When tetragonal RhCoZrMg (space group P-42m, #111) (on the lattice of MgZrRuRh) is calculated with MACE-MPA-0 (machine-learned potential), the B0 is 101 GPa.

When orthorhombic NiPt5Fe6 (space group Immm, #71) is calculated with EAM (force field), the B0 is 194 GPa.

We ran DFT (PBEsol) on orthorhombic Zn2BaSi (space group Pmmn, #59) and found that its B0 is 53 GPa.

We ran Stillinger-Weber (force field) on CdZn5S4Te2 (space group R3) and found that its B0 is 84 GPa.

We ran DFT (r2SCAN) on rhombohedral CrW4Nb2Ta (space group R-3m, #166) and found that its B0 is 255 GPa.

When monoclinic HgAu4Hf (space group C2/m, #12) is calculated with DFT (PBEsol), the B0 is 138 GPa.

When monoclinic GaLuCl6 (space group C2, #5) is calculated with PET-MAD-S 1.6+D3(BJ) (machine-learned potential), the B0 is 17 GPa.

We ran DFT (r2SCAN) on In2GaAl2N5 (space group I-4m2) and found that its B0 is 177 GPa.

When monoclinic GaCo4Y4 (space group C2/m, #12) is calculated with DFT (PBEsol), the B0 is 93 GPa.

When tetragonal Mo5Ti3 (space group P4/mmm, #123) is calculated with EAM (force field), the B0 is 195 GPa.

When monoclinic C5H4Cl2OS2 (space group C2/c, #15) (on the lattice of C5H4Br2OS2) is calculated with r²SCAN+D3(BJ), the B0 is 8 GPa.

We ran PET-OMat-S (machine-learned potential) on SnWS4 (space group P-4m2) and found that its B0 is 55 GPa.

When Mn2Ta5 (space group I4/mmm) is calculated with MACE-MPA-0 (machine-learned potential), the B0 is 201 GPa.

We ran DFT (PBEsol) on monoclinic PbBePSb (space group Cc, #9) and found that its B0 is 57 GPa.

When tetragonal PtCoMn2 (space group P4/mmm, #123) is calculated with PET-OMat-S (machine-learned potential), the B0 is 173 GPa.

When rhombohedral Y5N (space group R-3m, #166) is calculated with DFT (PBEsol), the B0 is 56 GPa.

We ran EAM (force field) on orthorhombic CuPt2Co2 (space group Imm2, #44) and found that its B0 is 194 GPa.

When rhombohedral Cr3V3Ge2 (space group R32, #155) is calculated with PET-OMat-S (machine-learned potential), the B0 is 203 GPa.

We ran PET-OMat-S (machine-learned potential) on tetragonal InOsHf2 (space group P4/mmm, #123) (on the lattice of Hf2FeIn) and found that its B0 is 155 GPa.

We ran vdW-DF2 on NbPt2 (space group Immm) and found that its B0 is 190 GPa.

When rhombohedral Al4NiAg2 (space group R-3m, #166) is calculated with hybrid DFT (HSE06), the B0 is 109 GPa.

We ran DFT (r2SCAN) on TiCu3 (space group Pm-3m) and found that its B0 is 139 GPa.

We ran DFT (r2SCAN) on tetragonal Cs3SeO4F (space group I4/mcm, #140) and found that its B0 is 26 GPa.

We ran DFT (PBEsol) on tetragonal AlCoRuV (space group P4mm, #99) (on the lattice of VRuCoGa) and found that its B0 is 220 GPa.

We ran PET-OMAD-S (machine-learned potential) on trigonal SnTlSbBr6 (space group P312, #149) and found that its B0 is 15 GPa.

We ran PET-OMat-S (machine-learned potential) on tetragonal Al5Cu4Ta (space group P4/mmm, #123) (remark: doubtful: it relaxed to a cell whose proportions differ from the given one's by over 8%) and found that its B0 is 124 GPa.

We ran DFT (PBEsol) on tetragonal Co2BeSi (space group P4/mmm, #123) and found that its B0 is 236 GPa.

We ran DFT (PBEsol) on tetragonal AgLa3N3 (space group P4/mmm, #123) and found that its B0 is 121 GPa.

When TaRuCu3Pt (space group Cm) (Cm order with 42% unlike pairs) is calculated with PET-MAD-S 1.6 (machine-learned potential), the B0 is 219 GPa.

When monoclinic Ni4PdCo (space group Pm, #6) is calculated with PET-OMat-S (machine-learned potential), the B0 is 190 GPa.

When Mn3Pd (space group Imm2) is calculated with MACE-MPA-0 (machine-learned potential), the B0 is 91 GPa.

We ran PET-OMat-S (machine-learned potential) on MoW2C (space group Cmcm) and found that its B0 is 298 GPa.